Calculated properties

BaSrAs [I4/mmm] by GGA-PBEsol => near-Fermi-level density of states (DOS, window half-width ≈ 0.2 eV) 0.462 states/eV per atom